{"compound": "CrRh2", "system": "(010) film, about 14 Å thick ({10-10} on the underlying hexagonal axes), with Ir for the outermost Rh", "method": "BLYP", "E_vac − EF [eV]": 4.67}
{"compound": "Sc3Ca5", "space_group": "Cmmm", "method": "DFT (LDA)", "volume [A^3/atom]": 29.9}
{"compound": "InAgCd2S4", "space_group": "Cm", "method": "DFT-PBEsol", "formation energy per atom [eV/atom]": -0.50}
{"compound": "TiSi4C5", "space_group": "Imm2", "method": "hybrid DFT (HSE06)", "theoretical maximum gap around the Fermi energy [eV]": 2.063, "theoretical HOMO-LUMO gap [eV]": 2.063}
{"compound": "Nb2HfC3", "space_group": "P-3m1", "method": "r2SCAN+SOC", "formation energy per atom [eV/atom]": -0.86}
{"compound": "epsilon-TaN", "space_group": "P-62m", "system": "cerium atom occupying a tantalum lattice site (CeTa) (3-fold site), substituted fraction x = 1/18", "method": "DFT (r2SCAN)", "remark": "doubtful: the average over energy may be far from the value at the Fermi level itself, and can even change the other way", "average DOS within approximately ±0.4 eV of the Fermi level [states/eV per atom]": 0.194}
{"compound": "Hf4S5Se2Te", "space_group": "Cm", "system": "Br substituting for S (site 2 of 5), 1 in 20", "method": "HSE06+D3(BJ)", "average DOS within approximately ±0.4 eV of the Fermi level [states/eV per atom]": 0.204}
{"compound": "MgZn4S4Te", "space_group": "R3m", "method": "PET-MAD-S 1.6 (machine-learned potential)", "volume [A^3/atom]": 21.9}
{"compound": "ZnRbP(11-20)", "space_group": "P63/mmc", "system": "10.1 Å thick film", "method": "r2SCAN+D4", "surface energy [J/m2]": 0.53}
{"compound": "InAl5N5As", "space_group": "P3m1", "system": "Sn substituting for In, 1 in 4", "method": "DFT-PBEsol", "average DOS within approximately ±0.4 eV of the Fermi level [states/eV per atom]": 0.097}
{"compound": "CdI2-type CoBr2", "system": "two-dimensional structure, 2-layer slab", "method": "mTASK", "highest spin moment of any atom [Bohr magnetons]": 2.733}
{"compound": "Bi3Sr7O2", "space_group": "I4/mmm", "system": "lead atom occupying a strontium lattice site (PbSr) (site 3 of 3), substituted fraction x = 1/14", "method": "rev-vdW-DF2", "average DOS within approximately ±0.4 eV of the Fermi level [states/eV per atom]": 0.294}
{"compound": "GaMg2Ca3", "space_group": "C2/m", "system": "cadmium atom occupying a gallium lattice site (CdGa), substituted fraction x = 1/6", "method": "DFT-PBEsol", "substitution energy [eV]": 0.18}
{"compound": "HfGeSe4", "space_group": "I41/a", "method": "DFT (r2SCAN)", "average DOS within approximately ±0.4 eV of the Fermi level [states/eV per atom]": 0.230}
{"compound": "SnPbS2", "space_group": "Pmmn", "method": "DFT-PBEsol", "cell length a [angstrom]": 4.103, "b-axis lattice constant [angstrom]": 5.834, "unit-cell parameter c [angstrom]": 8.222, "mass density [g/cm³]": 6.582, "average nearest-neighbor distance ⟨dNN⟩ [angstrom]": 2.874, "separation of the closest pair of atoms [angstrom]": 2.854, "lab value": "SnPbS2 (teallite, Pnma): density 6.4 g/cm³"}
{"compound": "Hg3MgS3Se(11-20)", "space_group": "R3m", "system": "6.3 Å thick film", "method": "HISS+SOC", "CBM depth below vacuum [eV]": 4.03}
{"compound": "ordered Cd0.5Hg0.5Te", "space_group": "Pmn21", "method": "DFT-PBEsol", "volume [A^3/atom]": 36.4}
{"compound": "Ga3Al3PAs5", "space_group": "Pmm2", "system": "neutral Ga-on-As antisite (next to 4 Al), 24-atom cell, from the pure elements", "method": "SOGGA", "remark": "doubtful: it includes the strain energy of another functional's geometry", "energy of formation [eV]": 2.78}
{"compound": "InScYN3(010)", "space_group": "Pmmn", "system": "4.7 Å thick film", "method": "DFT (r2SCAN)", "CBM depth below vacuum [eV]": 2.13}
{"compound": "Ba2HfMoO6", "space_group": "Fm-3m", "system": "neutral Mo-on-Hf antisite, 40-atom cell", "method": "AM05", "average DOS within approximately ±0.4 eV of the Fermi level [states/eV per atom]": 0.437, "DOS spin polarization near EF [%]": 5.78, "cell spin magnetic moment [Bohr magnetons]": 0.634, "highest spin moment of any atom [Bohr magnetons]": 0.217}
{"compound": "NbTi5Si6", "space_group": "Immm", "system": "neutral C interstitial, 24-atom cell, from the pure elements", "method": "DFT (r2SCAN)", "energy of formation [eV]": 1.66}
{"compound": "orthorhombic NiGe(001)", "space_group": "Pnma", "system": "5.7 Å thick film", "method": "DFT (LDA)", "average DOS within approximately ±0.2 eV of the Fermi level [states/eV per atom]": 0.548}
{"compound": "Sn2BaCs2S4(010)", "space_group": "C2/m", "system": "8.3 Å thick film", "method": "hybrid DFT (HSE06)", "VBM depth below vacuum [eV]": 3.78}
{"compound": "Pt5Rh(110)", "space_group": "P4/mmm", "system": "7.8 Å thick film", "method": "r2SCAN+SOC", "theoretical Eg [eV]": 0.00}
{"compound": "AlNi3Ca2Si4", "space_group": "P-4m2", "system": "tin atom occupying an aluminum lattice site (SnAl), substituted fraction x = 1/4", "method": "PET-MAD-S 1.6 (machine-learned potential)", "substitution energy [eV]": 1.08}
{"compound": "Al5Ir2NiCo2", "space_group": "Cm", "method": "PBEsol+SOC", "average DOS within approximately ±0.4 eV of the Fermi level [states/eV per atom]": 0.469, "highest spin moment of any atom [Bohr magnetons]": 0.415, "maximum on-site orbital magnetic moment (absolute value) [Bohr magnetons]": 0.019}
{"compound": "ScIn2GaN4", "space_group": "C2/m", "system": "(010) surface, 6.4 Å film", "method": "DFT-PBEsol", "surface energy [J/m2]": 1.80}
{"compound": "LiNbO3-type SnZnO3", "method": "DFT-PBEsol", "volume [A^3/atom]": 11.2}
{"compound": "ThOI2", "space_group": "R3m", "method": "HSE06+D3(BJ)", "theoretical smallest valence-to-conduction band gap at the same k-point [eV]": 2.405}
{"compound": "Ni2Ge", "space_group": "P63/mmc", "system": "gold atom occupying a nickel lattice site (AuNi) (14-fold site), substituted fraction x = 1/24", "method": "BLYP", "average DOS within approximately ±0.4 eV of the Fermi level [states/eV per atom]": 0.554}
{"compound": "Fe3Ta2La(110)", "space_group": "P4/mmm", "system": "6.4 Å thick film", "method": "DFT (r2SCAN)", "remark": "doubtful: the cells may be in different spin or electronic states, so their differences needn't come from the stated change", "average nearest-neighbor distance ⟨dNN⟩ [angstrom]": 2.645, "separation of the closest pair of atoms [angstrom]": 2.532}
{"compound": "GaAl2Zn3Ir6", "space_group": "Cmmm", "method": "OFR2", "formation energy per atom [eV/atom]": -0.53}